Simulation summary

crystal	space group	system	theory	remark	result
nitrided SiO2 on Si(001)	-	Si atom (bonded to 4 O at 1.61 to 1.63 Å; bonded to the added O; 1.6 Å into the amorphous SiO2 from the interface) at an N dangling bond (backed by two Si) with O in place of the N (charge 0; 1.9 Å into the amorphous SiO2 from the interface) in a stack	hybrid DFT (HSE06)	one small model of the interface	ground-state intrinsic atomic orbital (IAO) charge on the silicon atom 1.82 e
W(110) (clean surface)	-	reaction Ru(dmpd)2 → C14H21Ru* + H* (by C-H scission; Ru(dmpd)2 = bis(2,4-dimethylpentadienyl)ruthenium), cell footprint 1.13 nm², gas pressure set to 10 Pa	transition-state theory on rev-vdW-DF2//r2SCAN+rVV10	this method missed its lab check on sticking probabilities; crowded by its periodic images; the adsorbed molecule has a nearly broken bond	Arrhenius activation energy for reaction from the adsorbed state (250 °C) 0.36 eV; log10(k/s⁻¹) from the adsorbed state at 250 °C 9.2
ZrPdGe	No. 62	r2SCAN-relaxed structure, b < a < c	PBEsol + Boltzmann transport with a constant mean free path	not checked against measurements; its Fermi surface is small, so slight doping could change this greatly	three-axis average of the transverse orbital MR at a field-mean free path product of 100 T nm 4.7 %; three-axis average of the transverse orbital MR at a field-mean free path product of 1000 T nm 150 %; longitudinal orbital magnetoresistance Δρ/ρ at Bℓ = 100 T nm, averaged over three axes 0.89 %; longitudinal orbital magnetoresistance Δρ/ρ at Bℓ = 1000 T nm, averaged over three axes 14 %
low-density amorphous SiO2	-	one HCl molecule	rev-vdW-DF2 on r2SCAN+rVV10 geometries	not checked against measurements; the glass is a bond-switching model	insertion energy at the most favorable site (from the gas phase, negative when bound, median across 5 cells) -0.37 eV
amorphous Al2O3 with 7.2×10¹⁴ OH/cm²	-	reaction Mo(CO)6 → Mo(CO)5* + CO at a full inhibitor layer of HCOOH (bound by HCOOH + OH* → CHO2* + H2O; 4.5 per nm²), less one molecule per cell,, cell footprint 1.11 nm², gas pressure set to 10 Pa	transition-state theory on optB88-vdW//r2SCAN+rVV10	not checked against measurements; one patch of a glass that a learned potential made; the slab has a lower form; with estimated vibrations	log10(net TOF / s⁻¹) at 150 °C, without competing reactions -8.3; log10(net TOF / s⁻¹) at 250 °C, without competing reactions -6.7; log10(net TOF / s⁻¹) at 350 °C, without competing reactions -5.5
SiCl3CH3 on Si-terminated hexagonal MoSi2(10-11)	-	-	optB88-vdW//rev-vdW-DF2	the same calculation in rev-vdW-DF2 missed its lab check on binding energies	harmonic ΔG_ads at 200 °C, 10 Pa 0.63 eV; harmonic ΔG_ads at 300 °C, 10 Pa 0.87 eV; harmonic ΔG_ads at 400 °C, 10 Pa 1.10 eV
amorphous InGaZnO4 of low density (5.53 g/cm³)	-	O atom (bonded to 1 In, 1 Ga and 2 Zn; 3.86 Å from the defect) at interstitial H (charge +1; as a hydroxyl; nearest metals Ga at 2.4 Å, In at 2.7 Å, Ga at 2.8 Å, Zn at 2.9 Å and In at 3.5 Å)	DFT (r2SCAN)	such values missed their lab check; a learned potential made the glass	oxygen-17 quadrupolar coupling C_Q -1.77 MHz; asymmetry ηQ of the quadrupole coupling tensor 0.58
non-crystalline In-Ga oxide of metal composition In:Ga = 1:1	-	O atom (bonded to 1 In and 2 Ga at 1.81 to 2.16 Å) (the higher in coupling of 2 such), melt-quench model no. 4, without defects	HSE06 on r2SCAN geometries	such values missed their lab check; a learned potential made the glass	oxygen-17 quadrupolar coupling C_Q 5.57 MHz